Simulation summary

Compound & Space group & Theory & Result \\
\hline
Li1 O2 Ta1 & P6$_3$/mmc, No. 194 & DFT (r2SCAN) & Li c-axis RMS displacement at 298 K 0.100 angstrom; r.m.s. amplitude of thermal vibration of Li transverse to the c-axis at T = 298 K 0.117 angstrom; Ta c-axis RMS displacement at 298 K 0.049 angstrom; r.m.s. amplitude of thermal vibration of Ta transverse to the c-axis at T = 298 K 0.041 angstrom; O c-axis RMS displacement at 298 K 0.062 angstrom; r.m.s. amplitude of thermal vibration of O transverse to the c-axis at T = 298 K 0.062 angstrom \\
Ba3 Bi2 N2 Sr3 & P6$_3$/mmc, No. 194 & r2SCAN+rVV10 & N c-axis RMS displacement at 298 K 0.093 angstrom; r.m.s. amplitude of thermal vibration of N transverse to the c-axis at T = 298 K 0.101 angstrom \\
Ag3Hg2In3Te8 & P-4 & r2SCAN+rVV10 & Ag c-axis RMS displacement at 298 K 0.184 angstrom; r.m.s. amplitude of thermal vibration of Ag transverse to the c-axis at T = 298 K 0.190 angstrom; Hg c-axis RMS displacement at 298 K 0.208 angstrom; r.m.s. amplitude of thermal vibration of Hg transverse to the c-axis at T = 298 K 0.196 angstrom; In c-axis RMS displacement at 298 K 0.135 angstrom; r.m.s. amplitude of thermal vibration of In transverse to the c-axis at T = 298 K 0.140 angstrom \\
Ba1 Ga3 La1 O7 & Cmm2, No. 35 & DFT (r2SCAN) & square root of the a-axis mean-square displacement of Ga at 298 K 0.073 angstrom; u$_{rms}$(Ga) along b at 298 K 0.076 angstrom; Ga c-axis RMS displacement at 298 K 0.076 angstrom; square root of the a-axis mean-square displacement of O at 298 K 0.100 angstrom; u$_{rms}$(O) along b at 298 K 0.111 angstrom; O c-axis RMS displacement at 298 K 0.090 angstrom \\
RbCuO & I4/mmm & DFT (r2SCAN) & Rb c-axis RMS displacement at 298 K 0.136 angstrom; r.m.s. amplitude of thermal vibration of Rb transverse to the c-axis at T = 298 K 0.142 angstrom; Cu c-axis RMS displacement at 298 K 0.135 angstrom; r.m.s. amplitude of thermal vibration of Cu transverse to the c-axis at T = 298 K 0.120 angstrom; O c-axis RMS displacement at 298 K 0.155 angstrom; r.m.s. amplitude of thermal vibration of O transverse to the c-axis at T = 298 K 0.123 angstrom \\
FeTh2S5 & C2/c & DFT (r2SCAN) & square root of the a-axis mean-square displacement of S at 298 K 0.086 angstrom; u$_{rms}$(S) along b at 298 K 0.094 angstrom; S c-axis RMS displacement at 298 K 0.090 angstrom \\
CrSnVO6 & P42nm & r2SCAN+U & Cr c-axis RMS displacement at 298 K 0.052 angstrom; r.m.s. amplitude of thermal vibration of Cr transverse to the c-axis at T = 298 K 0.059 angstrom; Sn c-axis RMS displacement at 298 K 0.052 angstrom; r.m.s. amplitude of thermal vibration of Sn transverse to the c-axis at T = 298 K 0.065 angstrom; V c-axis RMS displacement at 298 K 0.058 angstrom; r.m.s. amplitude of thermal vibration of V transverse to the c-axis at T = 298 K 0.069 angstrom \\
Zn2InCr3S8 & R-3m & DFT (r2SCAN) & Zn c-axis RMS displacement at 298 K 0.097 angstrom; r.m.s. amplitude of thermal vibration of Zn transverse to the c-axis at T = 298 K 0.090 angstrom; In c-axis RMS displacement at 298 K 0.077 angstrom; r.m.s. amplitude of thermal vibration of In transverse to the c-axis at T = 298 K 0.097 angstrom; Cr c-axis RMS displacement at 298 K 0.076 angstrom; r.m.s. amplitude of thermal vibration of Cr transverse to the c-axis at T = 298 K 0.074 angstrom \\